NbPtS2Se2 [Pm] / rVV10 / softest optical mode frequency at q = 0 (negative if unstable): 85.51 cm-1
PdAg2GaF6 [P-1] / DFT-PBEsol / softest optical mode frequency at q = 0 (negative if unstable): 64.79 cm-1
Au3Sn2Bi [P2_1/m] / DFT-PBEsol / softest optical mode frequency at q = 0 (negative if unstable): 23.78 cm-1
Mg2RhAl3 [P6_3/mmc] / DFT-PBEsol / softest optical mode frequency at q = 0 (negative if unstable): 105.8 cm-1
Mg2CuInS4 [I-42m] / PET-OMat-S (machine-learned potential) / softest optical mode frequency at q = 0 (negative if unstable): 79.52 cm-1
FeIr2Ni8 [C2/m] / DFT-r2SCAN (remark: doubtful) / softest optical mode frequency at q = 0 (negative if unstable): 121.1 cm-1
VPd5 [Cmmm] / DFT-PBEsol / softest optical mode frequency at q = 0 (negative if unstable): 123.8 cm-1
Co2Sb3 [R-3c] / PET-OMat-S (machine-learned potential) / softest optical mode frequency at q = 0 (negative if unstable): 70.27 cm-1